Simulation summary

crystal & symmetry & functional & remark & harmonic average of the effective mass of holes over crystal directions [m0] \\
\hline
LiBaAlBi2 & I-4m2 & mTASK & - & 0.169 \\
Pb$_{7}$SnS$_{8}$ & Fm$\bar{3}$m & DFT (r2SCAN) & doubtful: the gap is so narrow that the bands may be inverted & 0.079 \\
Rb$_{2}$NaAlF$_{6}$ & P$\bar{3}$m1 & DFT (r2SCAN) & doubtful & 9.128 \\
Al$_{4}$GaN$_{5}$ & Immm & DFT-LDA & - & 0.676 \\